r2SCAN+rVV10 run on Sr6Zn3Ga2Ge2Se16 [I2_13, no. 199] finished: V/N = 26.4 Å^3/atom